Computed values

Ge4TeSe3 (11-20) surface in #160
functional: r²SCAN+rVV10
surface energy σ: 0.4 J/m²

PdPt2Au in #166
functional: r2SCAN
mean atomic volume: 16 A^3/atom

ZrNb5C5 in #12
functional: PBEsol+DMFT at 600 K with a fixed double counting, paramagnetic
charge gap of the paramagnetic DMFT solution: 0.0 eV
mass renormalisation factor within DMFT: 1.07
electronic specific heat coefficient γ per formula unit from dynamical mean-field theory: 10.0 mJ/(mol K²)
maximum root-mean-square z component of the instantaneous local moment in DMFT: 1.68 Bohr magnetons
largest dynamically screened local magnetic moment along a single axis in the paramagnetic phase (DMFT): 0.08 Bohr magnetons

BaPdIn4 in #63
functional: r2SCAN
mean atomic volume: 26 A^3/atom